DFT results

| compound | symmetry | case | theory | calculated band gap [eV] |
|---|---|---|---|---|
| tetragonal Fe2Co5Ni | I4/mmm, tetragonal | [001] axis strained uniaxially by -2% | HSE06 | 0.00 |
| orthorhombic RuIr2Co | Pmmm, orthorhombic | up-up-down spin configuration | LDA | 0.00 |
| tetragonal Ti2MnFeIr2Al2 | P-4m2, tetragonal | - | HSE06 | 0.00 |
| SrAu2GeO4 | I222 | -3% uniaxial strain along [010] | HSE06 | 1.34 |